formula  space group  case  theory  remark  relative formation energy of Fe (most stable site = 0) under extreme Co-rich conditions, at which a native defect forms at no energy cost [eV]  relative formation energy of Fe (most stable site = 0) under extreme Si-rich conditions, at which a native defect forms at no energy cost [eV]  ΔEf relative to the most stable Fe site (midpoint chemical potentials) [eV]
CoSi2  Fm-3m, no. 225  Fe interstitial defect  RPBE  not checked against measurements  0.00  0.32  0.00
CoSi  P2_13, no. 198  Fe dopant on a Co site  r2SCAN  not checked against measurements; it's magnetic in only some functionals  0.83  0.00  0.00